Al on Hf's site next to W on Hf's site in HfZrO4 (Pc) (polar orthorhombic phase, Hf and Zr in alternate (001) planes, charge -1, spin 1, about C1 symmetry, nucleus: Hf with 7 O at 2.05 to 2.26 Å, 3.54 Å from the atom with the most spin) was studied in PBEsol on HSE06 geometries, where its net spin on the atom (in its Voronoi cell) equals 0.005 electrons. the reaction NH2* → NH* + H* on Si-terminated tetragonal MoSi2(112) precovered with 16.9 Si per nm² (1.24 nm² cell) was studied in harmonic transition-state theory on RPBE//rev-vdW-DF2 (remark: the surface itself rearranges; the layer rearranges into a lower form than its reference; the layer has a lower arrangement that the search missed; counts from the reactant's rearranged layer), where its log10 of the forward rate constant in s⁻¹ (200 °C) equals 1.2, its log10 of the forward rate constant in s⁻¹ (300 °C) equals 3.2 and its log10 of the forward rate constant in s⁻¹ (400 °C) equals 4.7. The band of the symmetric Si-C stretch of CH3 bonded to Si (mixed with the symmetric Si-O stretch of O bonded to two Si; one mode per cell) at the reacting site before the step O-SiMe3* + HfCl4 → O-HfCl3* + SiMe3Cl (earlier: SiMe3(NMe2) binds at O-H and loses NMe2 as HNMe2) on hydroxylated α-cristobalite SiO2(101) (single silanols, 4.9 OH/nm²) (cell covering 1.6 square nanometres) was studied in PBEsol (remark: such values missed their lab check in r2SCAN+rVV10; less sure, as it couples to atoms that were held), where its harmonic wavenumber equals 586 cm-1. Within binary-encounter-Bethe (BEB) theory on G0W0 levels//ωB97X-D3(BJ), gaseous AlMe(OSiMe3) (name: methyl(trimethylsiloxo)aluminium) (remark: not checked against measurements) is found to have an electron-impact ionization rate coefficient (Maxwellian electrons, kT = 2 eV) of 7.5e-16 m³/s, an electron-impact ionization rate coefficient (Maxwellian electrons, kT = 3 eV) of 5.2e-15 m³/s, an electron-impact ionization rate coefficient (Maxwellian electrons, kT = 5 eV) of 3.1e-14 m³/s and an electron-impact ionization rate coefficient (Maxwellian electrons, kT = 10 eV) of 1.6e-13 m³/s.